First-principles data

| Formula | Space group | Functional | max. long-lived d moment (PM state) [Bohr magnetons] | Highest instantaneous on-site magnetic moment of the d electrons [Bohr magnetons] | Mass enhancement m*/m |
|---|---|---|---|---|---|
| TiPd2Zn3 | P4mm | PBEsol+DMFT | 0.504 | 1.764 | 1.401 |